## bare TiN(100) vs. amorphous SiO₂ (4.1 OH nm⁻²), initial uptake of MoCl5 after the inhibitor 3-hexyne (100 Pa; a full layer wherever it stays), precursor at 10 Pa
transition-state theory on optB88-vdW//r2SCAN+rVV10 (no better than guessing on published processes) results
remark: r2SCAN+rVV10 missed its lab check on sticking probabilities; first steps on ideal surfaces, not a film's selectivity; one patch of a glass that a learned potential made; the slab has a lower form; this approach missed its lab check on selectivity; uptake on SiO2 may be too low; uptake on TiN(100) is rough
orders of magnitude in uptake-rate ratio, TiN(100) over SiO₂, at 250 °C: 0.0